| Formula | Symmetry | System | Functional | Remark | Result | experiment |
|---|---|---|---|---|---|---|
| ordered Pd5AuSe0.5S0.5 | I4/mmm | +2% uniaxial strain along [001], other dimensions held | vdW-DF2 | - | density of states within about 0.4 eV of the Fermi level 0.656 states/eV per atom | - |
| CdI2-type Se2Sn | - | - | RPA@r2SCAN | doubtful: it includes the strain energy of another functional's geometry | formation energy -0.43 eV/atom | formation enthalpy -124.7 kJ/mol, or -0.4308 eV/atom (298 K) |